First-principles data

[PBEsol] As₂CsRbZn₂ (P-3m1, trigonal): enthalpy of formation = -0.42 eV per atom